DFT results

We ran PBEsol ΔSCF on r2SCAN+rVV10 geometries on a C atom (bonded to 3 H and C) of intact adsorbed acetic acid on clean (-111) face of HfO2 in the monoclinic phase (adsorption density 0.76 nm⁻²) (remark: its lab check passed, but had no case like this; at best metastable, as a reacted form is lower) and found that its BE(C 1s) relative to E_vac of the surface prior to adsorption (single-line experimental calibration) is 290.07 eV.